Relaxed structures from a DFT study of these cases:
- a 2-atom Sn cluster on α-cristobalite SiO2(101) with 2.4 OSiMe3 and 2.4 OH per nm²
- a single Sn adatom on α-cristobalite SiO2(101) with 2.4 OSiMe3 and 2.4 OH per nm²
- a 3-atom Sn cluster on α-cristobalite SiO2(101) with 2.4 OSiMe3 and 2.4 OH per nm²
- a 4-atom Sn cluster on α-cristobalite SiO2(101) with 2.4 OSiMe3 and 2.4 OH per nm²
- a 5-atom Sn cluster on α-cristobalite SiO2(101) with 2.4 OSiMe3 and 2.4 OH per nm²
- a 6-atom Sn cluster on α-cristobalite SiO2(101) with 2.4 OSiMe3 and 2.4 OH per nm²

They can include metastable forms and reference structures, such as a clean host or a free molecule. Learned potentials proposed many of the starting structures, and made any amorphous part.

A slab (C12H48O64Si36Sn4), relaxed in r2SCAN+rVV10 with the first 40 atoms held:
164
Lattice="12.8567 0 0 -2.0524 12.6918 0 0 0 30.6" pbc="T T F"
H 7.08 2.814 2
H 3.353 5.987 2
H -0.375 9.16 2
H 8.755 12.333 2
H 1.73 0.184 2.474
H 10.859 3.357 2.474
H 7.132 6.53 2.474
H 3.405 9.703 2.474
O 5.86 1.102 3.332
O 2.133 4.275 3.332
O 11.262 7.448 3.332
O 7.535 10.621 3.332
Si 6.589 2.542 3.355
Si 2.862 5.715 3.355
Si -0.866 8.888 3.355
Si 8.264 12.061 3.355
Si 2.254 0.294 3.843
O 9.266 0.518 3.774
Si 11.383 3.467 3.843
O 5.539 3.691 3.774
Si 7.656 6.64 3.843
O 1.812 6.864 3.774
Si 3.929 9.813 3.843
O 10.942 10.037 3.774
O 0 2.816 3.898
O 9.129 5.989 3.898
O 5.402 9.162 3.898
O 1.675 12.335 3.898
Si 5.232 0.017 4.345
O 2.383 1.84 4.29
Si 1.505 3.19 4.345
O 11.512 5.013 4.29
Si 10.634 6.363 4.345
O 7.785 8.186 4.29
Si 6.907 9.536 4.345
O 4.058 11.358 4.29
O 7.806 2.577 4.414
O 4.078 5.75 4.414
O 0.351 8.923 4.414
O 9.48 12.096 4.414
Si 9.103 1.722 4.835
Si 5.377 4.891 4.848
Si 1.649 8.069 4.84
O 10.411 2.671 4.867
O 6.681 5.845 4.867
O 2.957 9.016 4.866
Si 10.778 11.235 4.854
O -0.774 12.191 4.866
O 5.278 0.638 5.835
O 1.525 3.803 5.849
O 10.673 7.002 5.828
O 6.938 10.154 5.844
O 8.88 1.121 6.31
O 5.185 4.295 6.337
O 1.431 7.485 6.325
O 10.588 10.64 6.345
O 9.618 5.069 7.228
O 2.133 11.412 7.249
Si 4.848 0.194 7.325
O 0.5 1.888 7.304
Si 10.253 6.554 7.321
O 5.888 8.229 7.263
Si 6.516 9.716 7.341
Si 1.131 3.374 7.358
O 11.105 0.576 7.636
Si 9.608 1.159 7.747
O 7.382 3.769 7.735
O 3.641 6.939 7.665
Si 5.87 4.326 7.801
Si 2.144 7.527 7.771
O -0.101 10.1 7.779
Si -1.611 10.669 7.825
O 3.743 1.222 7.895
O 9.143 7.567 7.909
O 5.405 10.726 7.941
O 0.028 4.382 7.982
O 6.129 0.246 8.302
Si 12.555 0.881 8.288
O 9.697 2.669 8.325
O 2.424 3.438 8.323
Si 8.883 4.062 8.263
O 11.546 6.607 8.282
Si 5.11 7.23 8.272
O 7.785 9.767 8.333
Si 1.396 10.424 8.304
O 5.92 5.837 8.388
O 2.216 9.03 8.372
O -1.546 12.181 8.403
O 8.743 0.239 8.739
O 5.007 3.391 8.789
O 1.291 6.596 8.764
O 10.359 9.746 8.809
Si 5.327 12.068 8.846
Si 3.646 2.52 8.854
Si -0.077 5.74 8.859
Si 9.008 8.861 8.877
O 12.441 1.482 9.791
O 8.926 4.659 9.77
O 5.048 7.832 9.778
O 1.424 11.051 9.801
H 12.055 2.356 9.904
H 4.661 8.705 9.906
H 1.066 11.934 9.934
H 8.438 5.467 9.955
O 3.393 2.01 10.358
O -0.305 5.402 10.415
O 8.731 8.363 10.372
O 5.14 11.697 10.397
H 0.002 8.498 10.499
H 7.643 2.14 10.638
H 5.949 1.729 10.928
H 11.159 8.194 10.859
H 3.883 4.963 11.169
H 9.864 0.372 11.32
H 6.814 6.075 11.265
C -0.688 8.123 11.26
H 6.389 9.896 11.317
C 6.952 1.686 11.355
H 0.916 3.618 11.419
H 2.236 6.78 11.604
H 5.237 4.008 11.777
Si -0.2 6.399 11.751
Si 5.42 12.632 11.757
Si 3.174 2.673 11.872
C 4.181 4.242 11.935
Si 8.057 8.128 11.867
H 0.837 1.964 12.028
H 8.351 5.614 12.043
C 7.542 6.345 12.037
C 1.353 2.921 12.135
H -0.616 8.802 12.113
C 6.536 9.168 12.114
H 5.645 8.54 12.158
C 7.239 12.666 12.162
H 6.967 2.313 12.252
C 1.542 6.483 12.394
H 7.649 11.69 12.419
H 10.508 5.545 12.656
H 1.889 5.542 12.816
H 3.36 11.756 12.776
H 4.084 4.739 12.904
H 3.337 0.469 12.978
H 9.458 0.639 13.016
C 11.538 5.603 13.013
H 7.019 6.246 12.995
H 9.649 9.631 13.006
C 3.769 1.459 13.144
H 1.161 3.296 13.144
H 6.612 9.712 13.057
C 4.397 11.856 13.1
H 4.853 1.359 13.159
H 11.892 4.582 13.187
H 1.597 7.243 13.18
H 10.188 7.959 13.164
C 9.31 8.603 13.157
H 4.766 10.858 13.337
H 11.548 6.136 13.966
H 4.412 12.449 14.017
H 3.455 1.79 14.139
H 8.847 8.547 14.147
Sn 7.745 2.642 15.356
Sn 10.407 3.501 15.748
Sn 5.719 4.567 15.665
Sn 8.381 5.458 16.015

A slab (C12H48O64Si36Sn4), relaxed in r2SCAN+rVV10 with the first 40 atoms held:
164
Lattice="12.8567 0 0 -2.0524 12.6918 0 0 0 30.6" pbc="T T F"
H 7.08 2.814 2
H 3.353 5.987 2
H -0.375 9.16 2
H 8.755 12.333 2
H 1.73 0.184 2.474
H 10.859 3.357 2.474
H 7.132 6.53 2.474
H 3.405 9.703 2.474
O 5.86 1.102 3.332
O 2.133 4.275 3.332
O 11.262 7.448 3.332
O 7.535 10.621 3.332
Si 6.589 2.542 3.355
Si 2.862 5.715 3.355
Si -0.866 8.888 3.355
Si 8.264 12.061 3.355
Si 2.254 0.294 3.843
O 9.266 0.518 3.774
Si 11.383 3.467 3.843
O 5.539 3.691 3.774
Si 7.656 6.64 3.843
O 1.812 6.864 3.774
Si 3.929 9.813 3.843
O 10.942 10.037 3.774
O 0 2.816 3.898
O 9.129 5.989 3.898
O 5.402 9.162 3.898
O 1.675 12.335 3.898
Si 5.232 0.017 4.345
O 2.383 1.84 4.29
Si 1.505 3.19 4.345
O 11.512 5.013 4.29
Si 10.634 6.363 4.345
O 7.785 8.186 4.29
Si 6.907 9.536 4.345
O 4.058 11.358 4.29
O 7.806 2.577 4.414
O 4.078 5.75 4.414
O 0.351 8.923 4.414
O 9.48 12.096 4.414
Si 9.104 1.724 4.833
Si 5.376 4.892 4.846
Si 1.648 8.066 4.843
O 10.412 2.671 4.866
O 6.682 5.846 4.867
O 2.956 9.015 4.867
Si 10.777 11.234 4.855
O -0.773 12.188 4.867
O 5.27 0.642 5.834
O 1.56 3.8 5.845
O 10.686 7.001 5.833
O 6.904 10.15 5.85
O 8.886 1.128 6.309
O 5.184 4.294 6.332
O 1.432 7.473 6.327
O 10.58 10.638 6.344
O 9.646 5.047 7.193
O 2.179 11.382 7.232
Si 4.87 0.175 7.326
O 0.566 1.848 7.28
Si 1.177 3.342 7.345
Si 10.279 6.531 7.324
O 5.892 8.217 7.292
Si 6.522 9.705 7.358
O 11.137 0.6 7.601
Si 9.635 1.163 7.734
O 7.4 3.771 7.702
O 3.642 6.921 7.672
O -0.091 10.102 7.738
Si 5.884 4.315 7.787
Si 2.141 7.499 7.776
Si -1.607 10.654 7.819
O 3.758 1.173 7.936
O 0.056 4.34 7.942
O 9.169 7.527 7.941
O 5.429 10.698 8.024
Si 8.896 4.062 8.238
O 6.171 0.24 8.276
Si 12.586 0.875 8.27
O 9.706 2.667 8.333
O 2.462 3.413 8.319
O 11.566 6.552 8.297
Si 5.107 7.21 8.289
O 7.829 9.756 8.297
Si 1.406 10.405 8.27
O 5.927 5.82 8.391
O 2.209 9.004 8.374
O -1.548 12.159 8.416
O 8.793 0.217 8.719
O 5.048 3.35 8.766
O 1.296 6.56 8.774
O 10.392 9.708 8.807
Si 3.679 2.494 8.867
Si -0.054 5.672 8.855
Si 9.025 8.843 8.881
Si 5.359 12.083 8.865
O 8.929 4.699 9.731
O 12.467 1.5 9.761
O 5.043 7.791 9.801
O 1.428 11.04 9.764
H 12.101 2.385 9.861
H 8.38 5.47 9.907
H 0.95 11.856 9.946
H 4.542 8.594 9.978
O 3.443 2.042 10.391
O -0.267 5.231 10.385
O 8.71 8.385 10.381
O 5.169 11.838 10.444
H 7.924 2.277 10.483
H -0.123 8.235 10.668
H 3.221 5.14 10.805
H 11.001 7.938 10.782
H 6.229 1.991 10.884
H 10.08 0.387 11.115
H 6.68 6.157 11.129
H 4.835 4.563 11.23
H 6.325 9.918 11.204
C 7.251 1.901 11.256
C -0.913 7.837 11.315
H 0.756 3.329 11.547
C 3.795 4.599 11.563
Si 7.689 0.146 11.704
Si 3.175 2.861 11.822
Si -0.502 6.089 11.796
Si 7.966 8.146 11.845
C 9.527 0.048 11.994
H 8.157 5.64 11.989
C 7.364 6.387 11.951
H 1.05 1.672 12.072
H 7.361 2.566 12.118
H 10.167 4.994 12.064
C 6.506 9.279 12.067
C 1.364 2.71 12.208
H -0.959 8.478 12.198
H 5.598 8.698 12.241
H 7.821 11.736 12.24
H 1.858 6.667 12.27
H 3.764 5.185 12.484
Sn 2.276 9.775 12.56
C 11.037 5.146 12.705
H 9.801 0.705 12.824
C 1.046 6.184 12.821
H 6.783 6.281 12.871
H 6.662 9.923 12.934
H 11.429 4.158 12.964
H 3.602 12.348 13.002
H 5.215 2.132 13.056
H 9.627 9.504 13.077
Sn -0.069 11.303 13.147
C 4.137 2.058 13.195
H 1.15 2.99 13.242
H 1.405 5.219 13.172
C 9.187 8.51 13.203
C 4.676 12.249 13.186
H 3.878 1.002 13.303
H 9.998 7.787 13.258
H 4.898 11.203 13.407
H 10.718 5.629 13.631
H 0.832 6.801 13.701
H 6.951 0.141 14.082
H 3.886 2.546 14.141
H 8.663 8.501 14.163
Sn 1.379 9.814 15.262
Sn -1.029 11.132 15.791

A slab (C12H48O64Si36Sn4), relaxed in r2SCAN+rVV10 with the first 40 atoms held:
164
Lattice="12.8567 0 0 -2.0524 12.6918 0 0 0 30.6" pbc="T T F"
H 7.08 2.814 2
H 3.353 5.987 2
H -0.375 9.16 2
H 8.755 12.333 2
H 1.73 0.184 2.474
H 10.859 3.357 2.474
H 7.132 6.53 2.474
H 3.405 9.703 2.474
O 5.86 1.102 3.332
O 2.133 4.275 3.332
O 11.262 7.448 3.332
O 7.535 10.621 3.332
Si 6.589 2.542 3.355
Si 2.862 5.715 3.355
Si -0.866 8.888 3.355
Si 8.264 12.061 3.355
Si 2.254 0.294 3.843
O 9.266 0.518 3.774
Si 11.383 3.467 3.843
O 5.539 3.691 3.774
Si 7.656 6.64 3.843
O 1.812 6.864 3.774
Si 3.929 9.813 3.843
O 10.942 10.037 3.774
O 0 2.816 3.898
O 9.129 5.989 3.898
O 5.402 9.162 3.898
O 1.675 12.335 3.898
Si 5.232 0.017 4.345
O 2.383 1.84 4.29
Si 1.505 3.19 4.345
O 11.512 5.013 4.29
Si 10.634 6.363 4.345
O 7.785 8.186 4.29
Si 6.907 9.536 4.345
O 4.058 11.358 4.29
O 7.806 2.577 4.414
O 4.078 5.75 4.414
O 0.351 8.923 4.414
O 9.48 12.096 4.414
Si 9.104 1.724 4.833
Si 5.377 4.892 4.846
Si 1.648 8.066 4.842
O 10.411 2.672 4.866
O 6.681 5.846 4.867
O 2.956 9.015 4.867
Si 10.778 11.234 4.855
O -0.773 12.189 4.867
O 5.268 0.644 5.834
O 1.558 3.8 5.845
O 10.684 7.002 5.833
O 6.904 10.153 5.848
O 8.887 1.128 6.31
O 5.186 4.294 6.332
O 1.43 7.469 6.325
O 10.585 10.637 6.345
O 9.652 5.048 7.197
O 2.179 11.386 7.235
Si 4.872 0.178 7.328
O 0.569 1.851 7.288
Si 1.179 3.345 7.348
Si 10.282 6.533 7.325
O 5.893 8.219 7.287
Si 6.522 9.707 7.356
O 11.14 0.598 7.599
Si 9.637 1.161 7.734
O 7.404 3.773 7.703
O 3.645 6.914 7.66
O -0.087 10.101 7.747
Si 5.888 4.316 7.787
Si 2.145 7.495 7.771
Si -1.604 10.653 7.821
O 3.762 1.177 7.941
O 0.058 4.343 7.947
O 9.171 7.527 7.944
O 5.43 10.698 8.026
Si 8.901 4.062 8.24
O 6.175 0.245 8.273
Si 12.586 0.874 8.273
O 9.709 2.666 8.332
O 2.466 3.419 8.318
O 11.571 6.558 8.295
Si 5.108 7.209 8.281
O 7.83 9.758 8.293
Si 1.414 10.401 8.271
O 5.931 5.822 8.39
O 2.222 9.002 8.363
O -1.545 12.159 8.416
O 8.796 0.216 8.72
O 5.052 3.354 8.768
O 1.302 6.562 8.774
O 10.392 9.709 8.809
Si 3.682 2.5 8.869
Si -0.05 5.677 8.856
Si 9.025 8.845 8.88
Si 5.36 12.085 8.865
O 8.934 4.695 9.735
O 12.461 1.494 9.765
O 5.035 7.796 9.791
O 1.449 11.024 9.769
H 12.092 2.377 9.867
H 8.381 5.461 9.916
H 4.553 8.614 9.951
H 0.952 11.825 9.971
O 3.445 2.054 10.395
O -0.267 5.243 10.388
O 8.703 8.391 10.381
O 5.166 11.84 10.443
H 7.914 2.273 10.479
H -0.135 8.251 10.667
H 3.22 5.159 10.79
H 10.99 7.942 10.78
H 6.217 1.997 10.879
H 10.066 0.368 11.146
H 6.685 6.154 11.112
H 4.835 4.582 11.219
H 6.319 9.93 11.201
C 7.238 1.903 11.253
C -0.924 7.848 11.313
H 0.758 3.367 11.527
C 3.794 4.621 11.551
Si 7.667 0.148 11.708
Si 3.171 2.884 11.818
Si -0.504 6.103 11.796
Si 7.95 8.151 11.84
C 7.357 6.388 11.943
C 9.5 0.049 12.024
H 8.155 5.646 11.992
H 1.035 1.71 12.057
H 7.351 2.571 12.112
H 10.168 5.005 12.068
C 6.485 9.278 12.057
C 1.357 2.745 12.193
H -0.976 8.489 12.197
H 5.575 8.695 12.209
H 1.855 6.689 12.267
H 7.788 11.741 12.297
H 3.763 5.21 12.469
C 11.037 5.161 12.709
Sn 2.159 9.829 12.676
H 9.765 0.722 12.845
C 1.044 6.209 12.821
H 6.763 6.28 12.855
H 6.627 9.91 12.935
H 11.43 4.174 12.972
Sn -0.199 11.409 13.019
H 3.56 12.356 12.968
H 5.203 2.152 13.063
H 9.597 9.52 13.072
C 4.124 2.092 13.204
H 1.138 3.029 13.226
H 1.405 5.247 13.18
C 9.165 8.523 13.202
C 4.63 12.253 13.176
H 3.854 1.041 13.332
H 9.983 7.807 13.261
H 4.848 11.207 13.398
H 10.717 5.646 13.632
H 0.829 6.831 13.697
H 6.889 0.146 14.076
H 3.879 2.601 14.14
H 8.639 8.514 14.161
Sn 1.03 9.951 15.286
Sn -1.4 11.308 15.567

A slab (C12H48O64Si36Sn4), relaxed in PBEsol with the first 40 atoms held:
164
Lattice="12.8567 0 0 -2.0524 12.6918 0 0 0 30.6" pbc="T T F"
H 7.08 2.814 2
H 3.353 5.987 2
H -0.375 9.16 2
H 8.755 12.333 2
H 1.73 0.184 2.474
H 10.859 3.357 2.474
H 7.132 6.53 2.474
H 3.405 9.703 2.474
O 5.86 1.102 3.332
O 2.133 4.275 3.332
O 11.262 7.448 3.332
O 7.535 10.621 3.332
Si 6.589 2.542 3.355
Si 2.862 5.715 3.355
Si -0.866 8.888 3.355
Si 8.264 12.061 3.355
Si 2.254 0.294 3.843
O 9.266 0.518 3.774
Si 11.383 3.467 3.843
O 5.539 3.691 3.774
Si 7.656 6.64 3.843
O 1.812 6.864 3.774
Si 3.929 9.813 3.843
O 10.942 10.037 3.774
O 0 2.816 3.898
O 9.129 5.989 3.898
O 5.402 9.162 3.898
O 1.675 12.335 3.898
Si 5.232 0.017 4.345
O 2.383 1.84 4.29
Si 1.505 3.19 4.345
O 11.512 5.013 4.29
Si 10.634 6.363 4.345
O 7.785 8.186 4.29
Si 6.907 9.536 4.345
O 4.058 11.358 4.29
O 7.806 2.577 4.414
O 4.078 5.75 4.414
O 0.351 8.923 4.414
O 9.48 12.096 4.414
Si 9.105 1.72 4.849
Si 1.65 8.069 4.85
O 10.416 2.671 4.884
Si 5.379 4.89 4.861
O 6.688 5.845 4.882
O 2.964 9.016 4.882
Si 10.78 11.234 4.866
O -0.768 12.192 4.881
O 5.293 0.631 5.849
O 10.68 6.988 5.845
O 1.518 3.795 5.864
O 6.949 10.149 5.855
O 8.867 1.123 6.332
O 1.411 7.493 6.342
O 5.178 4.3 6.359
O 10.585 10.645 6.365
Si 4.869 0.182 7.348
O 0.501 1.877 7.337
O 9.637 5.051 7.267
Si 10.272 6.541 7.349
O 5.916 8.207 7.281
O 2.15 11.397 7.259
Si 1.137 3.366 7.386
Si 6.539 9.702 7.361
O 11.1 0.565 7.646
O 3.645 6.94 7.635
Si 9.6 1.154 7.776
O 7.381 3.775 7.752
Si 5.864 4.331 7.832
Si 2.146 7.531 7.784
O -0.092 10.103 7.792
O 3.757 1.207 7.928
O 9.153 7.551 7.943
Si -1.607 10.672 7.85
O 0.035 4.369 8.038
O 5.416 10.705 7.968
Si 12.542 0.879 8.328
O 2.44 3.433 8.348
Si 8.878 4.06 8.311
O 11.565 6.609 8.322
Si 5.098 7.235 8.293
Si 1.404 10.428 8.333
O 6.141 0.227 8.351
O 9.692 2.659 8.38
O 5.904 5.837 8.447
O 2.226 9.028 8.414
O 7.809 9.765 8.362
O -1.548 12.18 8.457
O 8.754 0.226 8.789
O 5.021 3.383 8.837
O 1.318 6.589 8.798
O 10.386 9.734 8.848
Si 3.655 2.507 8.896
Si -0.058 5.738 8.914
Si 9.028 8.849 8.917
Si 5.341 12.04 8.897
O 12.401 1.478 9.836
O 8.905 4.637 9.831
O 4.977 7.858 9.793
O 1.431 11.062 9.834
H 12.002 2.361 9.918
H 4.614 8.757 9.869
H 1.109 11.974 9.94
H 8.476 5.491 10.007
O 3.396 1.988 10.401
O 8.764 8.352 10.42
O 5.162 11.628 10.447
O -0.276 5.425 10.486
H 0.208 8.564 10.61
H 7.668 2.095 10.934
H 11.339 8.266 10.935
H 5.955 1.639 11.133
C -0.505 8.174 11.354
H 9.898 0.211 11.488
H 0.962 3.655 11.52
H 2.41 6.687 11.493
C 6.955 1.566 11.588
H 4.07 4.779 11.631
H 6.41 9.846 11.598
H 7.141 5.924 11.689
Si -0.04 6.433 11.816
Si 5.426 12.491 11.869
H 0.724 1.953 11.978
Si 3.124 2.481 11.979
H 5.743 8.248 11.993
Si 8.208 8.152 11.978
H 8.863 5.701 12.13
C 1.317 2.857 12.19
H -0.438 8.835 12.233
C 6.551 8.957 12.229
H 5.288 3.645 12.266
C 4.23 3.945 12.332
C 7.973 6.327 12.294
C 1.747 6.443 12.339
C 7.239 12.494 12.311
H 6.936 2.106 12.552
H 7.626 11.496 12.566
H 3.041 0.137 12.798
H 2.067 5.484 12.767
H 3.362 11.511 12.833
H 9.668 9.937 12.914
H 10.699 5.735 12.962
H 4.639 0.863 13.12
C 3.559 1.062 13.099
H 1.89 7.221 13.108
H 9.439 0.452 13.192
H 1.119 3.162 13.232
C 11.775 5.708 13.19
H 10.395 8.333 13.181
C 9.445 8.887 13.165
C 4.402 11.639 13.169
H 12.07 4.656 13.345
H 6.457 9.261 13.285
H 4.042 4.327 13.352
H 7.673 6.2 13.352
H 4.809 10.641 13.388
H 3.243 1.297 14.129
H -0.913 6.253 14.134
H 4.394 12.219 14.107
H 9.023 8.865 14.184
Sn 7.911 2.439 15.595
Sn 10.508 3.51 15.905
Sn 5.748 4.214 15.944
Sn 8.344 5.3 16.217

A slab (C12H48O64Si36Sn4), relaxed in rev-vdW-DF2 with the first 40 atoms held:
164
Lattice="12.8567 0 0 -2.0524 12.6918 0 0 0 30.6" pbc="T T F"
H 7.08 2.814 2
H 3.353 5.987 2
H -0.375 9.16 2
H 8.755 12.333 2
H 1.73 0.184 2.474
H 10.859 3.357 2.474
H 7.132 6.53 2.474
H 3.405 9.703 2.474
O 5.86 1.102 3.332
O 2.133 4.275 3.332
O 11.262 7.448 3.332
O 7.535 10.621 3.332
Si 6.589 2.542 3.355
Si 2.862 5.715 3.355
Si -0.866 8.888 3.355
Si 8.264 12.061 3.355
Si 2.254 0.294 3.843
O 9.266 0.518 3.774
Si 11.383 3.467 3.843
O 5.539 3.691 3.774
Si 7.656 6.64 3.843
O 1.812 6.864 3.774
Si 3.929 9.813 3.843
O 10.942 10.037 3.774
O 0 2.816 3.898
O 9.129 5.989 3.898
O 5.402 9.162 3.898
O 1.675 12.335 3.898
Si 5.232 0.017 4.345
O 2.383 1.84 4.29
Si 1.505 3.19 4.345
O 11.512 5.013 4.29
Si 10.634 6.363 4.345
O 7.785 8.186 4.29
Si 6.907 9.536 4.345
O 4.058 11.358 4.29
O 7.806 2.577 4.414
O 4.078 5.75 4.414
O 0.351 8.923 4.414
O 9.48 12.096 4.414
Si 9.104 1.718 4.853
O 10.418 2.671 4.893
Si 5.378 4.887 4.867
O 6.689 5.846 4.893
Si 1.649 8.065 4.857
O 2.965 9.016 4.893
Si 10.779 11.23 4.874
O -0.767 12.192 4.892
O 5.286 0.641 5.847
O 10.675 7.008 5.84
O 1.521 3.808 5.863
O 6.938 10.158 5.858
O 8.862 1.104 6.331
O 1.407 7.474 6.346
O 5.177 4.28 6.362
O 10.583 10.625 6.372
O 9.588 5.081 7.247
Si 4.825 0.21 7.342
O 0.467 1.896 7.329
Si 10.229 6.575 7.339
O 5.858 8.235 7.284
O 2.101 11.421 7.267
Si 1.101 3.391 7.38
Si 6.491 9.731 7.362
O 11.093 0.522 7.663
O 3.626 6.887 7.675
Si 9.6 1.144 7.774
O 7.376 3.726 7.783
Si 5.864 4.316 7.838
Si 2.135 7.516 7.796
O -0.109 10.057 7.834
O 3.701 1.252 7.879
O 9.1 7.595 7.907
Si -1.619 10.658 7.867
O 5.361 10.75 7.942
O -0.017 4.406 7.994
Si 12.542 0.87 8.326
O 9.735 2.666 8.343
Si 8.886 4.052 8.299
O 11.505 6.64 8.34
Si 5.091 7.218 8.3
Si 1.397 10.417 8.344
O 6.085 0.274 8.364
O 2.384 3.468 8.377
O 5.944 5.839 8.421
O 2.252 9.03 8.395
O 7.742 9.793 8.395
O -1.518 12.182 8.439
O 8.716 0.257 8.795
O 4.982 3.402 8.847
O 1.268 6.612 8.818
Si 3.611 2.525 8.888
Si -0.11 5.755 8.907
Si 8.971 8.867 8.924
O 10.331 9.759 8.87
Si 5.293 12.078 8.89
O 12.406 1.467 9.84
O 8.944 4.636 9.822
O 4.996 7.818 9.816
H 11.972 2.331 9.944
H 4.562 8.681 9.932
O 1.442 11.038 9.855
H 8.459 5.455 10.016
H 1.086 11.933 9.995
O 3.361 1.971 10.388
O 8.7 8.325 10.416
O 5.118 11.679 10.447
O -0.328 5.409 10.474
H 0.054 8.553 10.601
H 7.725 2.166 10.808
H 11.185 8.239 10.895
H 6.005 1.749 10.997
H 3.892 4.918 11.278
C -0.669 8.16 11.332
H 9.898 0.28 11.371
H 6.864 5.981 11.408
H 6.309 9.839 11.413
C 6.993 1.681 11.474
H 0.877 3.601 11.468
H 2.269 6.736 11.629
Si -0.192 6.422 11.818
Si 5.432 12.599 11.829
Si 3.131 2.615 11.926
H 5.233 3.93 11.9
Si 8.044 8.105 11.938
C 4.169 4.173 12.04
H 0.77 1.935 12.076
H 8.458 5.595 12.141
C 1.306 2.889 12.186
C 7.613 6.296 12.156
H 5.601 8.407 12.184
H -0.626 8.825 12.209
C 6.471 9.079 12.187
C 7.264 12.586 12.223
H 6.966 2.269 12.407
C 1.568 6.494 12.443
H 7.651 11.59 12.477
H 10.516 5.565 12.757
H 3.364 11.69 12.844
H 1.899 5.563 12.919
H 3.269 0.359 12.959
H 4.053 4.653 13.026
H 9.6 9.714 13.017
H 9.508 0.556 13.084
C 11.556 5.633 13.106
H 7.125 6.189 13.14
H 4.784 1.256 13.225
C 3.693 1.351 13.179
H 1.123 3.268 13.205
H 1.641 7.3 13.192
H 10.197 8.054 13.243
C 9.293 8.674 13.21
H 6.511 9.584 13.162
C 4.404 11.818 13.18
H 11.914 4.61 13.304
H 4.791 10.826 13.447
H 11.572 6.194 14.053
H 4.398 12.436 14.091
H 3.34 1.647 14.18
H 8.825 8.641 14.208
Sn 7.732 2.578 15.593
Sn 5.592 4.434 15.874
Sn 10.377 3.577 15.996
Sn 8.236 5.462 16.236
